{"formula": "lanthanum yttrium oxide", "sg": "C2", "xc": "r2SCAN meta-GGA", "remark": "signs depend on the cell's orientation", "piezoelectric strain constant d34 [pC/N]": -0.4, "piezoelectric strain constant d36 [pC/N]": -0.3}
{"formula": "Gd7 Lu1 O12", "sg": "I2_12_12_1", "xc": "r2SCAN and HSE06", "remark": "signs depend on the cell's orientation", "piezoelectric strain constant d14 [pC/N]": 0.0, "piezoelectric strain constant d25 [pC/N]": 0.0, "piezoelectric strain constant d36 [pC/N]": 0.2}
{"formula": "Bi4MgO8", "sg": "P1", "xc": "r2SCAN meta-GGA", "remark": "signs depend on the cell's orientation", "piezoelectric strain constant d11 [pC/N]": -10.1, "piezoelectric strain constant d12 [pC/N]": 1.1, "piezoelectric strain constant d13 [pC/N]": -0.1, "piezoelectric strain constant d14 [pC/N]": -13.6, "piezoelectric strain constant d15 [pC/N]": 24.7, "piezoelectric strain constant d16 [pC/N]": 10.1}
{"formula": "Bi2 Cu1 K1 S4", "sg": "Cmc2_1", "xc": "r2SCAN meta-GGA", "remark": "signs depend on the cell's orientation", "piezoelectric strain constant d15 [pC/N]": 20.5, "piezoelectric strain constant d24 [pC/N]": 2.0, "piezoelectric strain constant d31 [pC/N]": -2.0, "piezoelectric strain constant d32 [pC/N]": 15.0, "piezoelectric strain constant d33 [pC/N]": 48.7}
{"formula": "Cd1 Te2 Zn1", "sg": "Cm", "xc": "r2SCAN+rVV10 and r2SCAN", "remark": "signs depend on the cell's orientation", "piezoelectric strain constant d31 [pC/N]": -1.3, "piezoelectric strain constant d32 [pC/N]": 0.2, "piezoelectric strain constant d33 [pC/N]": 1.5, "piezoelectric strain constant d35 [pC/N]": 0.6}
{"formula": "Cu3 Se3 Ta1 Te1", "sg": "R3m", "xc": "r2SCAN meta-GGA", "remark": "signs depend on the cell's orientation", "piezoelectric strain constant d15 [pC/N]": -2.7, "piezoelectric strain constant d22 [pC/N]": -2.4, "piezoelectric strain constant d31 [pC/N]": -1.9, "piezoelectric strain constant d33 [pC/N]": 2.2}
{"formula": "kesterite-type CZGS", "xc": "r2SCAN meta-GGA", "remark": "signs depend on the cell's orientation", "piezoelectric strain constant d14 [pC/N]": -2.0, "piezoelectric strain constant d15 [pC/N]": -0.5, "piezoelectric strain constant d31 [pC/N]": -0.9, "piezoelectric strain constant d36 [pC/N]": -1.8}
{"formula": "Bi2 Ca1 Sr1 Zn1", "sg": "Cmc2_1", "xc": "r2SCAN+rVV10 and r2SCAN", "remark": "signs depend on the cell's orientation", "piezoelectric strain constant d15 [pC/N]": 3.8, "piezoelectric strain constant d24 [pC/N]": 14.3, "piezoelectric strain constant d31 [pC/N]": 5.5, "piezoelectric strain constant d32 [pC/N]": 9.4, "piezoelectric strain constant d33 [pC/N]": -19.9}
{"formula": "As1 Be1 Ge1 P1", "sg": "Cc", "xc": "r2SCAN meta-GGA", "remark": "signs depend on the cell's orientation", "piezoelectric strain constant d31 [pC/N]": 0.9, "piezoelectric strain constant d32 [pC/N]": -0.8, "piezoelectric strain constant d33 [pC/N]": 0.0, "piezoelectric strain constant d35 [pC/N]": -0.1}
{"formula": "Al2 Ca4 Mg1 O14 Si3", "sg": "P1", "xc": "r2SCAN meta-GGA", "remark": "signs depend on the cell's orientation", "piezoelectric strain constant d21 [pC/N]": 1.4, "piezoelectric strain constant d22 [pC/N]": -0.7, "piezoelectric strain constant d23 [pC/N]": -0.1, "piezoelectric strain constant d24 [pC/N]": -1.1, "piezoelectric strain constant d25 [pC/N]": 2.3, "piezoelectric strain constant d26 [pC/N]": 7.4}
{"formula": "lanthanum borogermanate stillwellite", "sg": "P3_1", "xc": "r2SCAN meta-GGA", "remark": "signs depend on the cell's orientation", "piezoelectric strain constant d11 [pC/N]": 2.1, "piezoelectric strain constant d14 [pC/N]": 2.4, "piezoelectric strain constant d15 [pC/N]": 0.3, "piezoelectric strain constant d22 [pC/N]": 0.1, "piezoelectric strain constant d31 [pC/N]": 1.0, "piezoelectric strain constant d33 [pC/N]": -1.2}
{"formula": "Hg3AsSe4Br", "sg": "P63mc", "xc": "r2SCAN+rVV10 and r2SCAN", "remark": "signs depend on the cell's orientation", "piezoelectric strain constant d15 [pC/N]": 0.3, "piezoelectric strain constant d31 [pC/N]": -0.6, "piezoelectric strain constant d33 [pC/N]": 6.5}